Computed values

We ran r2SCAN on Sn<sub>2</sub>AlCa<sub>3</sub> (Pnma) and found that its computed bandgap energy is 0.0 eV.
When Ru<sub>7</sub>Nb<sub>4</sub>Ge<sub>6</sub> (Im-3m) is calculated with r2SCAN, the wavelength of the reflectance dip is 440 nm and the R<sub>min</sub> at the reflectivity dip is 55 %.
When Bi<sub>2</sub>PtSc<sub>6</sub> (P-62m) is calculated with r2SCAN, the nearest-neighbour bond length d(Sc–Pt) is 2.73 Å and the nearest-neighbour bond length d(Sc–Bi) is 3.05 Å.
When TaTi<sub>2</sub>Te<sub>6</sub> (C2/m) is calculated with r2SCAN+rVV10, the Re(ε) at 633 nm is 3.7 and the Im(ε) at 633 nm is 6.6.